DFT results

With r²SCAN+U, we obtain for CaFe2Sb2(PO4)6 in R-3 a rms displacement at 298 K (Ca, c) of 0.072 Å, a rms displacement at 298 K (Ca, perpendicular to c) of 0.132 Å, a rms displacement at 298 K (Fe, c) of 0.063 Å, a rms displacement at 298 K (Fe, perpendicular to c) of 0.075 Å, a rms displacement at 298 K (Sb, c) of 0.063 Å and a rms displacement at 298 K (Sb, perpendicular to c) of 0.061 Å.
With r²SCAN, we obtain for Zr3O in P6322 a rms displacement at 298 K (Zr, c) of 0.068 Å, a rms displacement at 298 K (Zr, perpendicular to c) of 0.068 Å, a rms displacement at 298 K (O, c) of 0.070 Å and a rms displacement at 298 K (O, perpendicular to c) of 0.073 Å.
With r²SCAN, we obtain for RbFe2S3 in Cmcm a rms displacement at 298 K (Rb, a) of 0.167 Å, a rms displacement at 298 K (Rb, b) of 0.188 Å, a rms displacement at 298 K (Rb, c) of 0.166 Å, a rms displacement at 298 K (Fe, a) of 0.118 Å, a rms displacement at 298 K (Fe, b) of 0.148 Å and a rms displacement at 298 K (Fe, c) of 0.095 Å.
With r²SCAN, we obtain for Ba2Sc2O5 in Pbam a rms displacement at 298 K (O, a) of 0.095 Å, a rms displacement at 298 K (O, b) of 0.096 Å and a rms displacement at 298 K (O, c) of 0.089 Å.
With r²SCAN, we obtain for Pd25Ge9 in P-3 a rms displacement at 298 K (Pd, c) of 0.097 Å, a rms displacement at 298 K (Pd, perpendicular to c) of 0.101 Å, a rms displacement at 298 K (Ge, c) of 0.091 Å and a rms displacement at 298 K (Ge, perpendicular to c) of 0.092 Å.
With r²SCAN, we obtain for BaCdPF in P4/nmm a rms displacement at 298 K (F, c) of 0.116 Å and a rms displacement at 298 K (F, perpendicular to c) of 0.111 Å.
Calculations on β-La2WO6 in P212121 with r²SCAN yield a rms displacement at 298 K (O, a) of 0.093 Å, a rms displacement at 298 K (O, b) of 0.107 Å and a rms displacement at 298 K (O, c) of 0.090 Å.
Calculations on AgVAsO6 in C2/c with r²SCAN yield a rms displacement at 298 K (Ag, a) of 0.076 Å, a rms displacement at 298 K (Ag, b) of 0.090 Å, a rms displacement at 298 K (Ag, c) of 0.076 Å, a rms displacement at 298 K (V, a) of 0.067 Å, a rms displacement at 298 K (V, b) of 0.069 Å and a rms displacement at 298 K (V, c) of 0.109 Å.
With r²SCAN, we obtain for alpha-LaSc3(BO3)4 a rms displacement at 298 K (La, a) of 0.088 Å, a rms displacement at 298 K (La, b) of 0.085 Å, a rms displacement at 298 K (La, c) of 0.087 Å, a rms displacement at 298 K (Sc, a) of 0.071 Å, a rms displacement at 298 K (Sc, b) of 0.068 Å and a rms displacement at 298 K (Sc, c) of 0.072 Å.
Calculations on ordered Mg0.5Zn0.5Se in Pmn21 with r²SCAN+rVV10 yield a rms displacement at 298 K (Mg, a) of 0.126 Å, a rms displacement at 298 K (Mg, b) of 0.122 Å, a rms displacement at 298 K (Mg, c) of 0.130 Å, a rms displacement at 298 K (Zn, a) of 0.122 Å, a rms displacement at 298 K (Zn, b) of 0.125 Å and a rms displacement at 298 K (Zn, c) of 0.121 Å.
With r²SCAN, we obtain for Zr2Se in Pnnm a rms displacement at 298 K (Zr, a) of 0.070 Å, a rms displacement at 298 K (Zr, b) of 0.069 Å, a rms displacement at 298 K (Zr, c) of 0.069 Å, a rms displacement at 298 K (Se, a) of 0.070 Å, a rms displacement at 298 K (Se, b) of 0.074 Å and a rms displacement at 298 K (Se, c) of 0.067 Å.
With r²SCAN, we obtain for moskvinite KNa2YSi6O15 a rms displacement at 298 K (K, a) of 0.120 Å, a rms displacement at 298 K (K, b) of 0.219 Å, a rms displacement at 298 K (K, c) of 0.149 Å, a rms displacement at 298 K (Na, a) of 0.123 Å, a rms displacement at 298 K (Na, b) of 0.112 Å and a rms displacement at 298 K (Na, c) of 0.113 Å.
With r²SCAN+U, we obtain for FeSc2VO6 in P1 a rms displacement at 298 K (Fe, a) of 0.071 Å, a rms displacement at 298 K (Fe, b) of 0.071 Å, a rms displacement at 298 K (Fe, c) of 0.081 Å, a rms displacement at 298 K (Sc, a) of 0.066 Å, a rms displacement at 298 K (Sc, b) of 0.070 Å and a rms displacement at 298 K (Sc, c) of 0.071 Å.
Calculations on Gd4Zr3O12 in P-1 with r²SCAN yield a rms displacement at 298 K (Gd, a) of 0.065 Å, a rms displacement at 298 K (Gd, b) of 0.060 Å, a rms displacement at 298 K (Gd, c) of 0.064 Å, a rms displacement at 298 K (Zr, a) of 0.058 Å, a rms displacement at 298 K (Zr, b) of 0.059 Å and a rms displacement at 298 K (Zr, c) of 0.066 Å.
Calculations on LiSiB6 in Cmce with r²SCAN yield a rms displacement at 298 K (B, a) of 0.060 Å, a rms displacement at 298 K (B, b) of 0.060 Å and a rms displacement at 298 K (B, c) of 0.058 Å.
Calculations on BaLaCuS3 in Pnma with r²SCAN yield a rms displacement at 298 K (Ba, a) of 0.095 Å, a rms displacement at 298 K (Ba, b) of 0.087 Å, a rms displacement at 298 K (Ba, c) of 0.096 Å, a rms displacement at 298 K (La, a) of 0.088 Å, a rms displacement at 298 K (La, b) of 0.082 Å and a rms displacement at 298 K (La, c) of 0.090 Å.